Relaxed structures from a DFT study of these cases:
- solid C4N4S4Si (SMILES S=C=N[Si](N=C=S)(N=C=S)N=C=S); molecular crystal
- gaseous C4N4S4Si (SMILES S=C=N[Si](N=C=S)(N=C=S)N=C=S)

They can include metastable forms, forms that only their symmetry keeps from distorting, and reference structures, such as a clean host or a free molecule. Many lattices were held, and may come from another functional.

The crystal (C4N4S4Si), relaxed in rev-vdW-DF2 with the lattice free:
{"group": "I4_1/a", "origin": 2, "cell": {"a": 14.894, "c": 18.531}, "sites": [["C", "16f", 0.0114, 0.129, 0.353], ["C", "16f", 0.018, 0.4533, 0.0977], ["C", "16f", 0.0809, 0.3407, 0.5266], ["C", "16f", 0.1946, 0.4755, 0.7202], ["N", "16f", 0.0114, 0.4894, 0.8631], ["N", "16f", 0.0321, 0.135, 0.7587], ["N", "16f", 0.0735, 0.1563, 0.3882], ["N", "16f", 0.1332, 0.4481, 0.7561], ["S", "16f", 0.0358, 0.4167, 0.5724], ["S", "16f", 0.0568, 0.378, 0.0477], ["S", "16f", 0.0695, 0.4064, 0.3069], ["S", "16f", 0.2262, 0.4882, 0.1728], ["Si", "16f", 0.0517, 0.407, 0.8099]]}

A free molecule (4 C, 4 N, 4 S and 1 Si atoms), relaxed in rev-vdW-DF2:
13
pbc="F F F"
S -2.539 2.75 -2.415
S -2.487 -1.938 3.147
S 1.741 -3.127 -2.652
S 3.285 2.315 1.921
C -1.648 1.785 -1.568
C -1.615 -1.258 2.043
C 1.13 -2.03 -1.722
C 2.133 1.503 1.247
N -0.962 1.041 -0.915
N -0.942 -0.734 1.192
N 0.659 -1.184 -1.004
N 1.244 0.877 0.727
Si 0 0 0

A free molecule (4 C, 4 N, 4 S and 1 Si atoms), relaxed in rev-vdW-DF2:
13
pbc="F F F"
S -2.563 2.826 -2.293
S -2.471 -2.083 3.073
S 1.724 -3.01 -2.785
S 3.309 2.257 1.96
C -1.664 1.835 -1.485
C -1.602 -1.347 2.003
C 1.122 -1.956 -1.8
C 2.144 1.467 1.282
N -0.971 1.072 -0.862
N -0.932 -0.778 1.179
N 0.658 -1.143 -1.041
N 1.245 0.857 0.76
Si 0 0.002 0.009
